DFT results

With r²SCAN+rVV10, we obtain for monoclinic Ag4TeCl2 (#9) a nearest neighbours (Ag–Cl) of 2.54 Å and a nearest neighbours (Ag–Te) of 2.72 Å.
With DFT (r2SCAN), we obtain for tetragonal TiAgZn6 (#123) a nearest neighbours (Ti–Zn) of 2.69 Å, a nearest neighbours (Zn–Zn) of 2.69 Å and a nearest neighbours (Ag–Zn) of 2.70 Å.
With r²SCAN+rVV10, we obtain for trigonal ordered Cs0.5Rb2.5Bi (#156) a nearest neighbours (Rb–Bi) of 3.71 Å, a nearest neighbours (Cs–Rb) of 3.80 Å and a nearest neighbours (Rb–Rb) of 3.83 Å.
With DFT (r2SCAN), we obtain for rhombohedral Cm2Rh3Cu (#166) a nearest neighbours (Rh–Cu) of 2.58 Å and a nearest neighbours (Cm–Rh) of 2.98 Å.
Calculations on monoclinic C14H14Cl2N4Zn (#4) with r²SCAN+rVV10 yield a nearest neighbours (C–H) of 1.08 Å, a nearest neighbours (C–N) of 1.34 Å, a nearest neighbours (C–C) of 1.38 Å, a nearest neighbours (Zn–N) of 2.01 Å and a nearest neighbours (Zn–Cl) of 2.24 Å.
Calculations on tetragonal Ba5Bi2O2 (#123) with r²SCAN+rVV10 yield a nearest neighbours (Ba–O) of 2.55 Å and a nearest neighbours (Ba–Bi) of 3.55 Å.
Calculations on monoclinic Cu2HfTeSe2 (#12) with DFT (r2SCAN) yield a nearest neighbours (Cu–Se) of 2.40 Å, a nearest neighbours (Hf–Se) of 2.54 Å and a nearest neighbours (Cu–Te) of 2.59 Å.
Calculations on orthorhombic AuSn2 (#58) with DFT (r2SCAN) yield a nearest neighbours (Au–Sn) of 2.74 Å.
Calculations on Pd8AuIn2 (C2/m) with DFT (r2SCAN) yield a nearest neighbours (Pd–In) of 2.70 Å and a nearest neighbours (Pd–Au) of 2.73 Å.
With r²SCAN+rVV10, we obtain for rhombohedral Ba3SeF3 (#148) a nearest neighbours (Ba–F) of 2.64 Å and a nearest neighbours (Ba–Se) of 3.25 Å.
With r²SCAN+rVV10, we obtain for Bi3TeBr7 (P3m1) a nearest neighbours (Bi–Br) of 2.89 Å and a nearest neighbours (Bi–Te) of 3.01 Å.
With DFT (r2SCAN), we obtain for tetragonal ZrRhPtIn (#119) a nearest neighbours (Rh–In) of 2.86 Å, a nearest neighbours (Zr–Pt) of 2.86 Å and a nearest neighbours (Zr–Rh) of 2.86 Å.
With DFT (r2SCAN), we obtain for KNa2CuF8 (P-1) a nearest neighbours (Cu–F) of 1.76 Å, a nearest neighbours (F–F) of 1.97 Å, a nearest neighbours (Na–F) of 2.25 Å and a nearest neighbours (K–F) of 2.78 Å.
With DFT (r2SCAN), we obtain for tetragonal Hf2MoGa (#123) a nearest neighbours (Hf–Ga) of 2.87 Å and a nearest neighbours (Hf–Mo) of 2.87 Å.
Calculations on Tl3YPu2S6 (C2/m) with r²SCAN+rVV10 yield a nearest neighbours (Y–S) of 2.75 Å, a nearest neighbours (Pu–S) of 2.79 Å and a nearest neighbours (Tl–S) of 3.22 Å.
With r²SCAN+U, we obtain for SrNi2Sn2O7 (I4/mmm) a nearest neighbours (Sn–O) of 1.99 Å, a nearest neighbours (Ni–O) of 2.07 Å and a nearest neighbours (Sr–O) of 2.89 Å.